| Compound | Symmetry | System | Method | Theoretical band-gap energy [eV] |
|---|---|---|---|---|
| MgSnP2O8 | C2/m | (100) in-plane biaxial strain of -0.5% | DD-RSH-CAM | 7.44 |